compound & symmetry & method & remark & result & expt. \\
\hline
barium cobalt ruthenium oxide BaCo₂RuO₅ & No. 1 & r2SCAN+U & - & J_s 0.00 T; magnetic energy difference ΔE = E_other − E_FM (lowest-energy other order) -75 meV per magnetic atom & - \\
magnesium cobalt palladium oxide MgCoPdO₃ & No. 8 & r2SCAN+U & the magnetic order is undecided & J_s 0.57 T; magnetic energy difference ΔE = E_other − E_FM (lowest-energy other order) 0.0 meV per magnetic atom & - \\
CuCo3O4 & Cmcm & r2SCAN+U & - & J_s 0.30 T; magnetic energy difference ΔE = E_other − E_FM (lowest-energy other order) -78 meV per magnetic atom & - \\
copper iron ruthenium oxide CuFeRu₂O₆ & No. 12 & r2SCAN+U & the magnetic order is undecided & J_s 0.17 T; modulus of the electron spin polarization P(E_F) 5 %; magnetic energy difference ΔE = E_other − E_FM (lowest-energy other order) -1 meV per magnetic atom & - \\
Fe11Ti4O20 & C2/c & r2SCAN+U & - & J_s 0.12 T; magnetic energy difference ΔE = E_other − E_FM (lowest-energy other order) -63 meV per magnetic atom & - \\
Ni₃GeO₅ & No. 166 & r2SCAN+U & the magnetic order is undecided & J_s 0.20 T; magnetic energy difference ΔE = E_other − E_FM (lowest-energy other order) -51 meV per magnetic atom & - \\
KSrTiRuO₆ & No. 216 & r2SCANh & - & J_s 0.00 T & - \\
cobalt chromium zirconium oxide CoCrZrO₅ & No. 14 & r2SCAN+U & the magnetic order is undecided & J_s 0.43 T; magnetic energy difference ΔE = E_other − E_FM (lowest-energy other order) 0.0 meV per magnetic atom & - \\
calcium lanthanum samarium oxide Ca₁₁La₃Sm₂O₁₄ & No. 99 & r2SCAN0 & 4f moments left out & J_s 0.01 T & - \\
iron oxide Fe₃O₄ & No. 40 & r2SCAN+U & - & J_s 0.00 T; magnetic energy difference ΔE = E_other − E_FM (lowest-energy other order) -172 meV per magnetic atom & Fe3O4 (inverse spinel, Fd-3m): saturation magnetisation = 0.603 T (saturation) \\
GeRu₂O₅ & No. 31 & DFT-r2SCAN & the magnetic order is undecided & J_s 0.06 T; modulus of the electron spin polarization P(E_F) 15 % & - \\
cobalt oxide CoO & No. 225 & r2SCAN+U & - & J_s 0.00 T; magnetic energy difference ΔE = E_other − E_FM (lowest-energy other order) -63 meV per magnetic atom & - \\
NiSO₄ & No. 63 & r2SCAN+U & - & J_s 0.00 T; magnetic energy difference ΔE = E_other − E_FM (lowest-energy other order) -10 meV per magnetic atom & - \\
barium tantalum molybdenum oxide Ba₂TaMoO₆ & No. 225 & DFT-r2SCAN & - & J_s 0.00 T & - \\
iron oxide Fe₂O₃ & No. 74 & r2SCAN+U & - & J_s 0.52 T; magnetic energy difference ΔE = E_other − E_FM (lowest-energy other order) -281 meV per magnetic atom & Fe2O3 (γ (maghemite)): saturation magnetisation = 0.503 T (bulk) \\
FePS₃ & No. 12 & r2SCAN+rVV10 & - & J_s 0.00 T; magnetic energy difference ΔE = E_other − E_FM (lowest-energy other order) -71 meV per magnetic atom & - \\
strontium copper technetium oxide Sr₇Cu₄Tc₆O₂₁ & No. 13 & r2SCAN+U & - & J_s 0.00 T; magnetic energy difference ΔE = E_other − E_FM (lowest-energy other order) -325 meV per magnetic atom & - \\
MnVO3 & P-1 & r2SCAN+U & - & J_s 0.00 T & - \\
indium vanadium oxide InVO₃ & No. 5 & r2SCAN+U & the magnetic order is undecided & J_s 0.30 T & - \\
intermetallic NbPdZn₂ & No. 123 & DFT-r2SCAN & the magnetic order is undecided & J_s 0.00 T; modulus of the electron spin polarization P(E_F) 0.00 % & - \\
Ag2HfIrO5 & C2/m & DFT-r2SCAN & - & J_s 0.00 T; magnetic energy difference ΔE = E_other − E_FM (lowest-energy other order) -2 meV per magnetic atom & - \\